Computed values

crystal	space group	system	functional	remark	result
rhodium metal	Fm-3m, #225	S substituting for Rh at the (111) coherent twin boundary	r2SCAN meta-GGA	-	net atomic charge of S from Bader analysis, site nearest the fault plane -0.33 e; dNN(S), site closest to fault plane 2.329 Å; Bader charge of S far from the fault -0.33 e; shortest interatomic distance to S at a site far from the fault 2.333 Å; ΔV_rel at a site remote from the fault plane 2.2 Å³
(101) face of alpha-cristobalite SiO2 carrying 4.9 hydroxyls per square nanometre as single silanols	-	S atom (in Cl2HHfS; bonded to H and Hf; accepting an H bond from O) of the adsorbed product of the step O-HfCl3* + H2S → O-HfCl2(SH)* + HCl (earlier: HfCl4 binds at O-H and loses Cl as HCl), coverage 0.61 × 10¹⁴ cm⁻²	r²SCAN on r²SCAN+rVV10 geometries	the product may have lower forms	initial-state Bader charge of S (no core hole) -0.49 e; atoms-in-molecules (AIM) charge on S with the core vacancy present and its charge counted -0.27 e; ΔN_Bader of the adsorbate (core-hole state minus ground state, overestimates charge transfer) 0.16
bare Si(100), with buckled dimers (p(2×2))	-	S atom (bonded to H and C, and to Si of the surface) of intact adsorbed MeSH, coverage 0.85 per nm²	r²SCAN on r²SCAN+rVV10 geometries	at best metastable, as a reacted form is lower	initial-state Bader charge of S (no core hole) -0.17 e; atoms-in-molecules (AIM) charge on S with the core vacancy present and its charge counted -0.21 e; ΔN_Bader of the adsorbate (core-hole state minus ground state, overestimates charge transfer) 0.47
molybdenite (molybdenum disulphide)	P63/mmc, #194	N atom occupying a S lattice site, 2H polytype, at the measured lattice, charge -1, atom: S with 3 Mo at 2.41 Å and 1 N at 2.74 Å, 2.7 Å from the defect	r2SCAN meta-GGA	-	ground-state partial charge on sulfur from Bader analysis -0.62 e; defect-induced change in the Bader charge on sulfur 0.01 e
amorphous Al2O3 with 7.2 OH groups/nm²	-	S atom (in CH3O3S; bonded to 3 O and C) of reacted MeSO3H (split into CH3O3S (on Al) and H (on O)), coverage 0.90 × 10¹⁴ cm⁻²	r²SCAN on r²SCAN+rVV10 geometries	one small patch, and a learned potential made the glass; the surface is metastable, as it has a lower form; other products may be lower	initial-state Bader charge of S (no core hole) 3.23 e; atoms-in-molecules (AIM) charge on S with the core vacancy present and its charge counted 2.42 e; ΔN_Bader of the adsorbate (core-hole state minus ground state, overestimates charge transfer) 0.10